Calculated properties

Compound & Case & Theory & Remark & Result \\
\hline
PH$_{3}$ adsorbate on a bare m-HfO$_{2}$(-111) slab & molecularly adsorbed at 0.76 per nm² & r²SCAN+rVV10 & - & energy cost of deforming the surface to its adsorbed geometry 0.09 eV; adsorbate distortion energy 0.06 eV; adsorbate-surface interaction energy relative to the deformed fragments -0.92 eV; change in nonlocal dispersion energy on adsorption -0.18 eV; change in vibrational zero-point energy (ZPE) due to adsorption 0.07 eV; highest normal-mode wavenumber of the adsorbate in the harmonic approximation 2467 cm⁻¹ \\
TiBr(ads) → Ti(ads) + Br(ads) on γ-TiAl(110) (Al-terminated) & - & harmonic transition-state theory on RPBE//rev-vdW-DF2 & - & decadic logarithm of the forward rate coefficient in s⁻¹ at 200 °C 3.0; decadic logarithm of the forward rate coefficient in s⁻¹ at 300 °C 4.6; decadic logarithm of the forward rate coefficient in s⁻¹ at 400 °C 5.7; log10 k$_{b}$ (s⁻¹ per site, unit coverages) at 300 °C 12.6 \\
a-Si$_{3}$N$_{4}$ surface bearing 4.3 NH$_{2}$ groups and 4.3 NH groups per nm² & reaction C5H9O2* + H2 → tBuCOOH + H* at a full inhibitor layer of pivalic acid (bound by tBuCOOH + NH2* → C5H9O2* + NH3; 3.4 per nm²), lateral cell area: 1.16 nm² & rev-vdW-DF2//r²SCAN+rVV10 & r2SCAN+rVV10 missed its lab check on layers' densities and losses; a higher saddle may lie on the way; its edge-sharing tetrahedra may be unusually reactive; one patch of a glass that a learned potential made; the slab has a lower form & apparent activation energy relative to the separated reactants 1.78 eV; largest barrier from a minimum on the path itself 1.71 eV \\
the fcc Cu(111) / Ti-terminated Mn5Si3-type Ti5Si3(10-10) junction & listed from the bottom up, matched at 20:3 surface cells, strained by up to 1.8%, each crystal's close-packed rows turned from the last one's by 3° & r2SCAN meta-GGA & an idealized interface & interface plane spacing, Cu (lower) / Ti$_{5}$Si$_{3}$ (upper) 2.17 angstrom; shortest interfacial Cu–Si bond length, lower Cu to upper Ti$_{5}$Si$_{3}$ 2.42 angstrom; shortest interfacial Cu–Ti bond length, lower Cu to upper Ti$_{5}$Si$_{3}$ 2.41 angstrom \\
surface decomposition of W(CH$_{2}$)* to W* + CH$_{2}$* over W(110) & - & r²SCAN+rVV10//rev-vdW-DF2 & this method puts whole depositions too far uphill & energy change of the surface reaction, each species adsorbed on its own -0.41 eV \\
OH-terminated bixbyite In$_{2}$O$_{3}$(111) with a bridging OH density of 3.4 nm⁻² & C atom (in C6H18HfN3; bonded to 3 H and N; one of 6 alike) of the adsorbed product of the step O-H* + Hf(NMe2)4 → O-Hf(NMe2)3* + HNMe2, areal coverage of 0.56 per square nanometer & r²SCAN+rVV10 & the product may have lower forms & shortest C–H bond length 1.09 angstrom; longest C-H bond distance 1.10 angstrom; C–N bond length 1.46 angstrom; vertical distance above the highest heavy atom of the adsorbate-free surface 2.6 angstrom \\
the reaction NH3* + Br* → NH2* + HBr* on Mo(111) & - & RPBE//rev-vdW-DF2 & - & E$_{a}$ relative to separately adsorbed reactants 2.05 eV \\
the gas-phase dissociative ionization e⁻ + LaO → La⁺ + O + 2 e⁻ & - & PBE0-D3(BJ)//ωB97X-D3(BJ) & not checked against measurements; an atom's spin-orbit lowering may be too small & thermodynamic energy threshold E$_{thr}$ at 0 K 13.17 eV \\
adsorbed CH$_{2}$CHCO on Ru(0001) & - & rev-vdW-DF2 & some starts fell apart, so it may be short-lived & nearest surface Ru distance from adsorbate C 2.08 angstrom; nearest surface Ru distance from adsorbate H 1.93 angstrom; nearest surface Ru distance from adsorbate O 2.08 angstrom; longest C–H bond in the adsorbed species 1.16 angstrom; r(C–C) within the adsorbate 1.45 angstrom; r(C–O) within the adsorbate 1.31 angstrom \\
amorphous SiO$_{2}$ surface with an OH density of 4.1 nm⁻² & MoO2Cl2 adsorbed on a full inhibitor layer of 1,3-dimethylimidazol-2-ylidene (bound by IMe + H* → C5H9N2*; 0.7 per nm²), supercell area 1.45 nm², p$_{gas}$ = 10 Pa & transition-state theory on r²SCAN+rVV10 & not checked against measurements; one patch of a glass that a learned potential made; the slab has a lower form; with estimated vibrations & common logarithm of the fraction of sites occupied by the intact molecule at equilibrium at 400 °C, disregarding reactions -2.3 \\
Mg-Hf co-doped wurtzite AlN with 8.33% Mg and 8.33% Hf on the cation sites & (0001) film, 0% epitaxial strain, one Al$_{40}$Mg$_{4}$Hf$_{4}$N$_{48}$ SQS supercell & DFT (PBEsol) & the same calculation in r2SCAN+rVV10 missed its lab check & thickness-mode electromechanical coupling coefficient kt² 12.3 % \\
gaseous LaMeCl2 & name: dichloro(methyl)lanthanum & ωB97M-V//ωB97X-D3(BJ) & - & La 6s contribution to the orbital occupied by the extra electron at the optimized anion geometry 43 %; La 5d contribution to the orbital occupied by the extra electron at the optimized anion geometry 38 %; excess-electron orbital weight outside the occupied free-atom shells (relaxed anion) 18 %; RMS radius of the excess-electron orbital in the relaxed anion 2.5 angstrom \\